First-principles data

GaInO4Zn [#10], hydrogen interstitial defect complexed with tungsten incorporated on the indium sublattice, cation-ordered structure, In site coordinated by 6 O, average distance 2.19 Å, total magnetic moment 1 μB for q = +3 and 2 μB for q = +2 by DD-r²SCAN (remark: the pair isn't bound at some charges) → mass-weighted structural difference ΔQ = (Σ mi ΔR_i²)^½ between charge states +3 and +2 1.93 amu^½ Å, ΔR_max between charge states +3 and +2 0.09 angstrom
MoCl5 adsorbed on fluorinated monoclinic HfO2(-111), with 18.3 F per nm², coverage 0.76 per nm², intact by ωB97M-V//r²SCAN+rVV10 (remark: not checked against measurements; the surface is metastable, as it has a lower form; a bond of the surface opens) → adsorption energy E_ads (negative = exothermic) -1.05 eV
unsupported c-ZrO2(111) film (P-43m, 5 cation layers), at +1.5% biaxial strain, bare, held to its symmetry by one-shot HSE06 on r²SCAN+rVV10 orbitals and geometries (remark: this method missed its lab check; keeps its phase only while its symmetry is held; the k-mesh can miss a band edge) → depth of the bulk valence band maximum below the higher of the two surface vacuum levels 8.22 eV, IP (bulk VBM, lower-vacuum-level side) 8.14 eV
AlCl2* + NiCl2* -> AlCl3* + NiCl* on Al/Ni-terminated NiAl (110) by harmonic transition-state theory on RPBE//rev-vdW-DF2 (remark: the saddle is only one stage's, and another may be higher; DFT didn't follow the whole path) → log10 of the forward rate constant in s⁻¹ at 200 °C, per site at unit coverages 7.4, log10 of the forward rate constant in s⁻¹ at 300 °C, per site at unit coverages 8.2, log10 of the forward rate constant in s⁻¹ at 400 °C, per site at unit coverages 8.8, log10 of the site-normalized backward rate constant in s⁻¹ at unit coverages, 300 °C 7.8